DFT results

Q: What does r²SCAN+U give for rhombohedral Sr6Ni5O15 (space group No. 155)?
A: The rms vibrational amplitude of strontium along a single axis at T = 298 K is 0.085 Å, the rms vibrational amplitude of nickel along a single axis at T = 298 K is 0.066 Å and the rms vibrational amplitude of oxygen along a single axis at T = 298 K is 0.087 Å.

Task: estimate the r²SCAN+rVV10 result for hexagonal SrIn2P2 (space group No. 194).
Answer: rms vibrational amplitude of strontium along a single axis at T = 298 K 0.094 Å, rms vibrational amplitude of indium along a single axis at T = 298 K 0.095 Å and rms vibrational amplitude of phosphorus along a single axis at T = 298 K 0.088 Å

Task: estimate the DFT-r2SCAN result for OsGa3 (space group P42/mnm).
Answer: rms vibrational amplitude of osmium along a single axis at T = 298 K 0.053 Å and rms vibrational amplitude of gallium along a single axis at T = 298 K 0.087 Å

Q: What does DFT-r2SCAN give for NiAs-type CoSe (space group No. 194)?
A: The rms vibrational amplitude of cobalt along a single axis at T = 298 K is 0.090 Å and the rms vibrational amplitude of selenium along a single axis at T = 298 K is 0.087 Å.